Calculated properties

compound, space group, functional, result
orthorhombic ordered Rb0.5Na0.5O, Pmmn, HSE06@PBE, calculated band gap 3.71 eV
cubic MoOSe, P213, DFT (r2SCAN), volume 14.7 Å³/atom